DFT results

Na2Sn2Ge2O7 [P-3]; r2SCAN meta-GGA; Pugh ratio (K/G): 1.80; speed of sound (longitudinal): 4.43 km s⁻¹; shear wave velocity: 2.50 km s⁻¹; average acoustic velocity: 2.78 km s⁻¹; Debye temperature: 336 K; glass limit of κ_lat: 0.86 W/(m K)
Ca₃Ga₉Ge₂ [Immm]; r2SCAN meta-GGA; Fermi-level DOS projected onto Ca 3d orbitals (per eV per Ca atom): 0.29; Fermi-level DOS projected onto Ga 4s orbitals (per eV per Ga atom): 0.074; Fermi-level DOS projected onto Ga 4p orbitals (per eV per Ga atom): 0.25; Fermi-level DOS projected onto Ge 4s orbitals (per eV per Ge atom): 0.063; Fermi-level DOS projected onto Ge 4p orbitals (per eV per Ge atom): 0.30
ScCrRu₄Ga₂ [P4/mmm]; r2SCAN meta-GGA; dip position in the reflection spectrum: 580 nm; reflectivity at the bottom of the spectral dip: 55 %
Hf2WNi [P4/mmm]; r2SCAN meta-GGA; E_f: -0.14 eV atom⁻¹
Nd2Ni2Al [Immm]; r2SCAN meta-GGA (remark: metallic, and in good metals electrons carry most of the heat); Pugh ratio (K/G): 2.93; speed of sound (longitudinal): 4.14 km s⁻¹; shear wave velocity: 2.00 km s⁻¹; average acoustic velocity: 2.25 km s⁻¹; Debye temperature: 247 K; glass limit of κ_lat: 0.62 W/(m K)
Pd4Au3In4 [Immm]; r2SCAN meta-GGA; ε2^inter(3 eV): 8.6; ε2^inter(5 eV): 5.9
calcium titanium trioxide (CaTiO₃) [P2₁/c]; r2SCAN shifted to the HSE06 gap; refractive index (589 nm, 12° from c): 1.99; refractive index at 589 nm in a direction 43° from the a axis: 2.03; refractive index nb at 589 nm: 2.03; vs experiment: CaTiO3 (perovskite, Pnma): refractive index 2.34 (natural mineral)
Ca₃Au₆Zn₅ [Pmmn]; r2SCAN meta-GGA; resistivity × MFP, worst axis: 29.7 ×10⁻¹⁶ Ω m²
Ga₂O(PO₄) [P1̄]; r2SCAN meta-GGA; mean net atomic charge of Ga from Bader analysis: 1.73 e; mean net atomic charge of P from Bader analysis: 3.88 e; mean net atomic charge of O from Bader analysis: -1.47 e
Y₇PBr₁₂ [R3̄]; HSE06 hybrid DFT; calculated band gap Eg: 0.25 eV
Sc₂Co₃Ga₄ [Fmmm]; r2SCAN meta-GGA; number of electrons in occupied 3d states per Sc atom: 1.9; normalized first moment of the occupied Sc 3d projected density of states about EF: -2.15 eV; number of electrons in occupied 3d states per Co atom: 7.8; normalized first moment of the occupied Co 3d projected density of states about EF: -2.66 eV; number of electrons in occupied 4s states per Ga atom: 1.1; normalized first moment of the occupied Ga 4s projected density of states about EF: -6.81 eV
Au₃In₂Sn [Immm], tin-119 Mössbauer spectra; r2SCAN meta-GGA; Sn isomer shift δ (vs. CaSnO₃ or SnO₂): 2.38 mm/s; Mössbauer quadrupole splitting of tin: 0.25 mm/s; EFG Vzz (Sn): -2.67 ×10²¹ V/m²; ηQ(Sn): 0.91
LiPt₂CdH [P4/mmm]; r2SCAN meta-GGA; intraband plasma frequency: 6.69 eV; √⟨v_F²⟩: 10.5 ×10⁵ m/s; bulk resistivity × electron mean free path: 11.9 ×10⁻¹⁶ Ω m²; minimum plasma energy ħω_p: 6.68 eV; maximum plasma energy ħω_p: 6.69 eV; product of resistivity and electron mean free path along the most favourable axis: 11.9 ×10⁻¹⁶ Ω m²
YCo₂Al₁₀ [Cmcm]; r2SCAN meta-GGA; hyperbolic bandwidth: 0.00 eV; average interband dielectric loss factor ε″ over the 800–2500 nm band: 50
C₁₄H₁₀MnN₆O₄ [Cc]; r2SCAN+rVV10; number of electrons in occupied 3d states per Mn atom: 5.2; occupied Mn 3d band center relative to the valence band maximum: -1.79 eV; number of electrons in occupied 2p states per C atom: 2.4; occupied C 2p band center relative to the valence band maximum: -5.81 eV; number of electrons in occupied 2p states per O atom: 4.7; occupied O 2p band center relative to the valence band maximum: -5.17 eV
MnSbS2 [R-3m], 121Sb Mössbauer spectrum; r2SCAN meta-GGA; Sb isomer shift relative to InSb: -5.31 mm/s; Mössbauer quadrupole coupling of antimony: -10.27 mm/s; EFG Vzz (Sb): 23.4 ×10²¹ V/m²; ηQ(Sb): 0.00